Calculations on tetragonal Ca2 Nb1 Ru6 Ta3 in I4mm with AM05 (remark: doubtful: it includes the strain energy of another functional's geometry) yield an excess enthalpy over a mechanical mixture of P4/mmm CaNb₂Ru₃ and P4/mmm CaTa₂Ru₃ of 0.729 meV per atom.